Computed values

Formula & Space group & Theory & Calculated min. direct gap [eV] \\
\hline
RbCoCl3 & Pm-3m & r2SCAN+U & 3.16 \\